PBEsol predicts that C<sub>2</sub>HfNb<sub>2</sub> [C2/m, monoclinic] has a D(E) averaged from about 0.4 eV below to about 0.4 eV above E<sub>F</sub> of 0.336 states/eV per atom.
r²SCAN predicts that hafnium replacing tantalum in TaW<sub>7</sub> [Pm-3, cubic] (site fraction 1/8) has a lattice parameter a of 5.084 Å, an average distance from the dopant site to its 12 nearest neighbors of 2.867 Å and a change in average atomic volume of 0.208 %.
r2SCAN+D3(BJ) gives the (11-20) surface plane of cadmium cyanamide (CdCN<sub>2</sub>) [R-3m, rhombohedral] (15.9 Å thick film) an ionization energy of 5.0 eV.
HSE06 gives an AgAuMg<sub>2</sub>(110) slab [Fm-3m, cubic] (6.9 Å thick film) a calculated band gap E<sub>g</sub> of 0.0 eV.
r²SCAN gives Ge<sub>6</sub>Si<sub>9</sub>Sn [Pm, monoclinic] a lattice parameter a of 6.814 Å, a length of lattice vector b of 3.941 Å and a lattice parameter c of 13.04 Å.
r²SCAN predicts that an AgZn<sub>4</sub>(001) slab [I4/mmm, tetragonal] (9.6 Å thick film) has a workfunction of 4.3 eV.
PBEsol+DMFT gives a Fe<sub>3</sub>SiW<sub>2</sub>(10-10) slab [P6<sub>3</sub>/mmc, hexagonal] (4.1 Å thick film) a maximum dynamically screened moment of a d shell in the paramagnetic state of 1.323 Bohr magnetons, a largest instantaneous d-shell magnetic moment of 2.115 Bohr magnetons and an effective mass enhancement of 2.135.
vdW-DF2 predicts that Al<sub>3</sub>Ga<sub>2</sub>InP<sub>2</sub>Sb<sub>4</sub> [P1, triclinic] (remark: doubtful: it includes the strain energy of another functional's geometry) has a formation enthalpy of -0.2 eV per atom.
r²SCAN predicts that a neutral rhodium-on-antimony antisite defect (5-fold site) in La<sub>2</sub>Rh<sub>4</sub>Sb<sub>3</sub>Y [P-4m2, tetragonal] (periodic cell with 30 atoms) has an average nearest-neighbor outward relaxation at the defect site of -0.070 Å and a maximum host-atom displacement of 0.223 Å.
r²SCAN predicts that Ag<sub>2</sub>CuSc<sub>3</sub>Se<sub>6</sub> [P-31m, trigonal] (remark: doubtful: the cell and its end members may not have kept one structure) has an alloy formation enthalpy from the P-3m1 parent compounds ScCuSe<sub>2</sub> and ScAgSe<sub>2</sub> of 18.35 meV atom⁻¹.
LDA predicts that silicon replacing gallium (next to 1 Fe and 10 Ga) in FeGa<sub>12</sub>Mn [Amm2, orthorhombic] (site fraction 1/24) (remark: doubtful: it includes the strain energy of another functional's geometry) has a substitution energy E<sub>sub</sub> of 0.5 eV.
PBEsol gives Cs<sub>2</sub>Pb<sub>2</sub>STe<sub>2</sub> [C2/m, monoclinic] a cell volume per atom of 43 Å3/atom.